With r2SCAN, we obtain for Fe3 Mn1 Ta2 in P6_3/mmc, No. 194 a fully quasi-harmonic mean linear thermal expansivity at T = 300 K computed with r2SCAN of 7.4 ×10⁻⁶ K⁻¹ and a degree of cancellation of the positive thermal expansivity contribution by negative-γ phonon modes at T = 300 K (r2SCAN meta-GGA) of 0.00 %.
Calculations on barium orthoarsenate (Ba3(AsO4)2) in R-3m, No. 166 with r2SCAN yield a fully quasi-harmonic mean linear thermal expansivity at T = 300 K computed with r2SCAN of 17.2 ×10⁻⁶ K⁻¹ and a degree of cancellation of the positive thermal expansivity contribution by negative-γ phonon modes at T = 300 K (r2SCAN meta-GGA) of 0.00 %.